First-principles data

We ran r2SCAN+rVV10 on trimethylaluminium adsorbed on a full inhibitor layer of butanethiol (bound by BuSH → C4H9S* + ½ H2; 5.7 per nm²) on bare ruthenium(0001) (1.57 nm² cell) (remark: not checked against measurements) and found that its E_ads of the molecule (negative = bound) is -0.45 eV.
When tetrakis(dimethylamido)hafnium adsorbed on a full inhibitor layer of ethanol (bound by EtOH + OH* → C2H5O* + H2O; 5.4 per nm²), less one molecule per cell, on amorphous Al2O3 with 7.2 OH per 100 Å² of surface (1.11 nm² cell) is calculated with optB88-vdW//r2SCAN+rVV10 (remark: not checked against measurements; one patch of a glass that a learned potential made; the slab has a lower form), the E_ads of the molecule (negative = bound) is -1.19 eV.
When tricarbonyl(1,3-cyclohexadiene)ruthenium adsorbed on a full inhibitor layer of (dimethylamino)trimethylsilane (bound by SiMe3(NMe2) + H* → SiC3H9* + C2H7N; 0.7 per nm²) on methylated amorphous SiO2 as a model for SiOCH, with 2.8 Si–CH3 nm⁻² and 1.4 OH nm⁻² (1.45 nm² cell) is calculated with HSE06-D3(BJ)//r2SCAN+rVV10 (remark: not checked against measurements; one patch of a glass that a learned potential made; the slab may have a lower form), the E_ads of the molecule (negative = bound) is -0.70 eV.
When ZrCl4 adsorbed on amorphous HfO2 with 6.7 OH per 100 Å² of surface (1.19 nm² cell) is calculated with ωB97M-V//r2SCAN+rVV10 (remark: not checked against measurements; includes a surface proton's move; one patch of a glass that a learned potential made), the E_ads of the molecule (negative = bound) is -2.85 eV.
When Mo(CO)6 adsorbed on a full inhibitor layer of thiophene (bound by thiophene → C4H4S*; 2.7 per nm²), less one molecule per cell, on bare W(110) (1.48 nm² cell) is calculated with r2SCAN+rVV10 (remark: not checked against measurements), the E_ads of the molecule (negative = bound) is -0.62 eV.
When bis(ethylcyclopentadienyl)ruthenium adsorbed on a full inhibitor layer of pyrrole (bound by pyrrole → C4H4N* + ½ H2; 4.0 per nm²) on bare copper(111) (1.48 nm² cell) is calculated with optB88-vdW//r2SCAN+rVV10 (remark: not checked against measurements), the E_ads of the molecule (negative = bound) is -1.24 eV.
We ran r2SCAN+rVV10 on tetrakis(dimethylamido)hafnium adsorbed on a full inhibitor layer of butylphosphonic acid (bound by BuPO3H2 → PC4H10O3* + ½ H2; 5.6 per nm²), less one molecule per cell, on bare TiN(100) (1.78 nm² cell) (remark: not checked against measurements) and found that its E_ads of the molecule (negative = bound) is -0.59 eV.
When HfCl4 adsorbed on a full inhibitor layer of (dimethylamino)trimethylsilane (bound by SiMe3(NMe2) + H* → SiC3H9* + C2H7N; 2.5 per nm²), less one molecule per cell, on disordered RuO2 layer on Ru(0001), with 3.8 OH per nm² (a model of ruthenium's native oxide) (1.57 nm² cell) is calculated with r2SCAN+rVV10 (remark: not checked against measurements; one patch of a glass that a learned potential made), the E_ads of the molecule (negative = bound) is -2.49 eV.
We ran HSE06-D3(BJ)//r2SCAN+rVV10 on HfCl4 adsorbed on a full inhibitor layer of bis(dimethylamino)dimethylsilane (bound by SiMe2(NMe2)2 + H* → SiC4H12N* + C2H7N; 2.0 per nm²), less one molecule per cell, on amorphous TiO2 with 4.1 OH per 100 Å² of surface (1.46 nm² cell) (remark: not checked against measurements; includes a rearrangement of the surface; one patch of a glass that a learned potential made) and found that its E_ads of the molecule (negative = bound) is -2.05 eV.
We ran r2SCAN+rVV10 on MoO2Cl2 adsorbed on a full inhibitor layer of chlorotrimethylsilane (bound by SiMe3Cl → SiC3H9* + Cl*; 2.0 per nm²), less one molecule per cell, on bare molybdenum(110) (1.54 nm² cell) (remark: not checked against measurements) and found that its E_ads of the molecule (negative = bound) is -5.47 eV.
We ran rev-vdW-DF2//r2SCAN+rVV10 on methylsilane adsorbed on 2×1 reconstruction of the Si0.5Ge0.5 (100) surface terminated with one hydrogen per dimerized atom (1.22 nm² cell) (remark: not checked against measurements; one random arrangement of the alloy) and found that its E_ads of the molecule (negative = bound) is -0.25 eV.
When bis(ethylcyclopentadienyl)ruthenium adsorbed on a full inhibitor layer of CF3COOH (bound by CF3COOH + NH2* → C2O2F3* + NH3; 3.4 per nm²), less one molecule per cell, on amorphous Si3N4 with 4.3 NH2 and 4.3 NH per 100 Å² of surface (1.16 nm² cell) is calculated with rev-vdW-DF2//r2SCAN+rVV10 (remark: not checked against measurements; one patch of a glass that a learned potential made; the slab has a lower form), the E_ads of the molecule (negative = bound) is -0.74 eV.
We ran RPBE//r2SCAN+rVV10 on bis(dimethylamino)dimethylsilane adsorbed on clean C54-TiSi2(001) surface (1.57 nm² cell) (remark: not checked against measurements; the slab has a lower form) and found that its E_ads of the molecule (negative = bound) is 0.50 eV.
We ran rev-vdW-DF2//r2SCAN+rVV10 on H2 adsorbed on bare CoSi2(111), ending in a Si-Co-Si trilayer (1.10 nm² cell) (remark: not checked against measurements) and found that its E_ads of the molecule (negative = bound) is -0.06 eV.
We ran rev-vdW-DF2//r2SCAN+rVV10 on PH3 adsorbed on buckled-dimer p(2×2) phase of the clean (100) face of germanium (1.28 nm² cell) (remark: this method missed its lab check on desorption) and found that its E_ads of the molecule (negative = bound) is -0.82 eV.
We ran optB88-vdW//r2SCAN+rVV10 on AsH3 adsorbed on buckled-dimer p(2×2) phase of the clean (100) face of silicon (1.18 nm² cell) (remark: not checked against measurements) and found that its E_ads of the molecule (negative = bound) is -0.87 eV.
When (1-ethyl-1,4-cyclohexadiene)(ethylbenzene)ruthenium adsorbed on amorphous Ta2O5 with 4.7 OH per 100 Å² of surface (1.27 nm² cell) is calculated with r2SCAN+rVV10 (remark: not checked against measurements; one patch of a glass that a learned potential made; the slab has a lower form), the E_ads of the molecule (negative = bound) is -1.47 eV.